DFT results

According to PBEsol, NaRhTe₂ [R3̄m, No. 166] (remark: doubtful: the gap is so narrow that the bands may be inverted) has a directionally averaged hole effective mass (harmonic mean) of 0.562 mₑ.

At the AM05 level, RbCsAg4P2 [I-4m2] shows a directionally averaged hole effective mass (harmonic mean) of 0.386 mₑ.

According to r²SCAN, Rh₄Sb₃AsSe₄ [R3, No. 146] has a directionally averaged hole effective mass (harmonic mean) of 0.351 mₑ, a max. Γ phonon freq. (computed cell) of 253.2 1/cm and a mixing enthalpy with respect to P213 RhSbSe and P213 RhAsSe of 18.87 meV per atom.

At the LMBJ level, AlGa₃SnSb₂Te [Cm, No. 8] shows a directionally averaged hole effective mass (harmonic mean) of 0.239 mₑ.

At the r²SCAN level, ordered LiBa₀.₅Sr₀.₅Sb [P3̄m1, No. 164] shows a directionally averaged hole effective mass (harmonic mean) of 0.236 mₑ.

At the PBEsol level, K2MgSiTe4 [I-4] (remark: doubtful) shows a directionally averaged hole effective mass (harmonic mean) of 0.859 mₑ.

According to r²SCAN, MgCd2Be2Te5 [I-4m2] has a directionally averaged hole effective mass (harmonic mean) of 0.342 mₑ.

According to HISS, ordered SrCaMgSb₀.₅As₀.₅P [Cm, No. 8] has a directionally averaged hole effective mass (harmonic mean) of 0.341 mₑ and a mixing enthalpy with respect to Cm Sr₂Ca₂Mg₂AsP₃ and Cm Sr₂Ca₂Mg₂Sb₃As of 14.49 meV per atom.

According to PBEsol, LuWN₃ [Ama2, No. 40] (remark: doubtful) has a directionally averaged hole effective mass (harmonic mean) of 0.793 mₑ.

At the HSE06+D3(BJ) level, Ca₂PbBr₆ [C2/m, No. 12] (remark: doubtful) shows a directionally averaged hole effective mass (harmonic mean) of 1.314 mₑ.

According to PBEsol+D3(BJ), ordered InGaTe₁.₅Se₁.₅ [Cm, No. 8] (remark: doubtful: the gap is so narrow that the bands may be inverted) has a directionally averaged hole effective mass (harmonic mean) of 0.430 mₑ.

According to r²SCAN, Li₅PSe [P4/mmm, No. 123] (remark: doubtful) has a directionally averaged hole effective mass (harmonic mean) of 0.476 mₑ.

At the r²SCAN level, NaTlS₅ [Cm, No. 8] (remark: doubtful) shows a directionally averaged hole effective mass (harmonic mean) of 1.041 mₑ.

At the LDA level, Rb₅NaS₂Te [P4/mmm, No. 123] shows a directionally averaged hole effective mass (harmonic mean) of 2.029 mₑ.

According to PBEsol, CsRb₃AuICl₂ [Pm, No. 6] (remark: doubtful) has a directionally averaged hole effective mass (harmonic mean) of 1.827 mₑ.

According to PBEsol+D3(BJ), ordered SrBr₀.₂₅Cl₁.₇₅ [P4̄3m, No. 215] (remark: doubtful) has a directionally averaged hole effective mass (harmonic mean) of 1.066 mₑ.

According to r2SCAN+rVV10, AlGaTe₃ [P2₁/m, No. 11] (remark: doubtful) has a directionally averaged hole effective mass (harmonic mean) of 0.451 mₑ.

According to PBEsol, LaYTl₂Te₂S₂ [P2/m, No. 10] has a directionally averaged hole effective mass (harmonic mean) of 0.227 mₑ, a G_H of 21.21 GPa, a modulus of elasticity (Hill average) of 53.16 GPa, a max. Γ phonon freq. (computed cell) of 218.5 1/cm, a Poisson's ratio (Voigt–Reuss–Hill average) of 0.253 and a longitudinal sound speed in the polycrystalline material of 3.180 km/s.

At the r²SCAN level, YCoH6 [R-3m] shows a directionally averaged hole effective mass (harmonic mean) of 0.412 mₑ.

At the r²SCAN level, Rb₂Cs₂OBr₂ [I4/mmm, No. 139] (remark: doubtful) shows a directionally averaged hole effective mass (harmonic mean) of 0.986 mₑ.

At the r2SCAN+D3(BJ)-ATM level, KCd₂InTe₂Se₂ [Fmm2, No. 42] shows a directionally averaged hole effective mass (harmonic mean) of 0.422 mₑ.

According to PBEsol, CsLiSnCl₆ [P312, No. 149] (remark: doubtful) has a directionally averaged hole effective mass (harmonic mean) of 5.064 mₑ.

According to r²SCAN, SrBiPO6 [P312] (remark: doubtful) has a directionally averaged hole effective mass (harmonic mean) of 4.497 mₑ.

At the LAK level, ordered Sc₀.₂₅Ga₀.₂₅Al₀.₅N [Pmm2, No. 25] (remark: doubtful) shows a directionally averaged hole effective mass (harmonic mean) of 2.242 mₑ.

At the r²SCAN level, Be2Zn3S4Se [I-4m2] shows a directionally averaged hole effective mass (harmonic mean) of 0.446 mₑ.

At the r2SCAN+rVV10 level, Sr₂PbSnO₆ [P2₁/c, No. 14] shows a directionally averaged hole effective mass (harmonic mean) of 2.166 mₑ.

According to PBEsol, Sc₂InAl₃N₆ [P3̄m1, No. 164] has a directionally averaged hole effective mass (harmonic mean) of 0.639 mₑ, a G_H of 151.8 GPa, a modulus of elasticity (Hill average) of 372.4 GPa, a second-order elastic constant C11 of 453.2 GPa and a second-order elastic constant C12 of 129.3 GPa.

At the AM05 level, ordered InP₀.₈As₀.₂ [R3m, No. 160] shows a directionally averaged hole effective mass (harmonic mean) of 0.084 mₑ.

At the r²SCAN level, ordered Zn₀.₅Cd₀.₅N₆ [P1, No. 1] (remark: doubtful) shows a directionally averaged hole effective mass (harmonic mean) of 3.048 mₑ.

At the PBEsol level, Fr₂RbBiH₂F₄ [I4/mmm, No. 139] shows a directionally averaged hole effective mass (harmonic mean) of 0.711 mₑ and a max. Γ phonon freq. (computed cell) of 1241 1/cm.

At the AM05+U level, BeZn₂CdSeTe₃ [Pm, No. 6] shows a directionally averaged hole effective mass (harmonic mean) of 0.261 mₑ and a mixing enthalpy with respect to Amm2 BeZn₃SeTe₃ and Amm2 BeCd₃SeTe₃ of 14.50 meV per atom.

According to LDA, MgCdGe2P4 [I-4] has a directionally averaged hole effective mass (harmonic mean) of 0.239 mₑ.